When Ca<sub>2</sub>BiI [P3m1, #156] is calculated with PET-OMat-S+D3(BJ) (machine-learned potential), the mean atomic volume is 39 Å^3/atom. When MgZn3S2TeSe [Pm] is calculated with PBEsol, the mean atomic volume is 23 Å^3/atom. When Cr<sub>3</sub>Ir [Pm-3m, #221] is calculated with PBEsol, the single-crystal elastic constant C44 is 162.1 GPa, the Poisson's ratio (Voigt–Reuss–Hill average) is 0.326, the longitudinal wave velocity of the polycrystalline aggregate is 6.203 km s⁻¹, the speed of sound (shear waves, polycrystal) is 3.149 km s⁻¹ and the Debye temperature (elastic) is 457.9 K. In experiments on Cr3Ir (A15, Pm-3n), the Debye temperature is 449 K. We ran PBEsol on TiCoCuNi [F-43m, #216] (constrained to the TiCoCuAl lattice) and found that its largest on-site spin moment is 0.765 μB. When Zr<sub>2</sub>Zn<sub>3</sub>Ga [Fmmm, #69] is calculated with LDA (remark: doubtful: it includes the strain energy of another functional's geometry), the ΔE<sub>f</sub> is -0.4 eV per atom. We ran SCAN+rVV10 on Zr<sub>2</sub>MnFeIr<sub>2</sub>Al<sub>2</sub> [P-4m2, #115] and found that its mean density of states in a window of roughly ±0.2 eV centred on E<sub>F</sub> is 0.547 states/eV per atom, its spin polarization P close to the Fermi level is 4.66 % and its largest on-site spin moment is 3.556 μB. We ran PBEsol on Ag<sub>3</sub>Sn<sub>2</sub> [C2/m, #12] and found that its ΔE<sub>f</sub> is 0.1 eV per atom. We ran PBEsol on NbPt<sub>3</sub> [Pm-3m, #221] (constrained to the NbIr<sub>3</sub> lattice) and found that its single-crystal elastic constant C44 is 132.2 GPa, its Poisson's ratio (Voigt–Reuss–Hill average) is 0.356, its longitudinal wave velocity of the polycrystalline aggregate is 5.163 km s⁻¹, its speed of sound (shear waves, polycrystal) is 2.441 km s⁻¹ and its Debye temperature (elastic) is 334.4 K. When Sc<sub>8</sub>AsP<sub>3</sub>S<sub>4</sub> [R-3m, #166] is calculated with PBEsol, the ΔE<sub>f</sub> is -1.8 eV per atom. When NaP<sub>3</sub>O<sub>8</sub> [C2/m, #12] is calculated with r²SCAN, the E<sub>onset</sub> (α = 10 μm⁻¹) is 7.432 eV, the reflectance at 589 nm is 5.895 %, the index of refraction n for 589 nm light is 1.641, the extinction coefficient k at 589 nm is 0.000, the index of refraction n for 193 nm light is 1.859 and the extinction coefficient k at 193 nm is 0.051. When LaAlSe<sub>2</sub> [Cm, #8] (P = 3 GPa) is calculated with GW (G₀W₀@r²SCAN), the E<sub>onset</sub> (α = 10 μm⁻¹) is 2.188 eV, the reflectance at 589 nm is 35.35 %, the index of refraction n for 589 nm light is 3.900, the extinction coefficient k at 589 nm is 0.346, the index of refraction n for 193 nm light is 2.495 and the extinction coefficient k at 193 nm is 2.110. We ran PBEsol on Ba<sub>3</sub>Mg<sub>2</sub>Cu<sub>2</sub>As<sub>4</sub> [P-3m1, #164] (uniaxial [11-20] strain of -1%) and found that its mean atomic volume is 25 Å^3/atom. We ran r²SCAN+D3(BJ) on ScSbSeTe<sub>2</sub> [R3m, #160] and found that its ΔE<sub>f</sub> is -0.9 eV per atom. We ran SOGGA on Ba<sub>2</sub>CaRuSe<sub>6</sub> [I4/m, #87] (+1.2% biaxial strain parallel to (001)) and found that its magnetization M is 0.1 μ_B/atom. When C<sub>10</sub>H<sub>4</sub>Br<sub>2</sub>N<sub>4</sub>S<sub>4</sub> [P2<sub>1</sub>/c, #14] (P = 4 GPa) is calculated with LDA, the calculated min. direct gap is 1.181 eV. When Pd<sub>9</sub>CuSn<sub>2</sub> [P4/mmm, #123] (uniaxial [110] strain of +2%) is calculated with r²SCAN, the ⟨ε<sub>⊥</sub>⟩ is -0.788 %.